{"compound": "magnesium oxide MgO", "space_group": "No. 225", "system": "in shear on (111) along [-1-12], other stresses relaxed", "method": "r2SCAN meta-GGA", "remark": "past the first instability in r2SCAN", "volume change (at 17.5% shear strain) [%]": 3.6, "volume change (at 21% shear strain) [%]": 5.0, "volume change (at 24.5% shear strain) [%]": 6.6, "volume change (at 28% shear strain) [%]": 8.2, "volume change (at 31.5% shear strain) [%]": 10.0, "volume change (at 35% shear strain) [%]": 11.9}
{"compound": "indium phosphide InP", "space_group": "No. 216", "system": "in shear on (110) along [1-10], other stresses relaxed", "method": "r2SCAN meta-GGA", "volume change (at 42% shear strain) [%]": -6.8, "volume change (at 45.5% shear strain) [%]": -8.1, "volume change (at 49% shear strain) [%]": -9.5, "volume change (at 52.5% shear strain) [%]": -10.8, "volume change (at 56% shear strain) [%]": -12.1}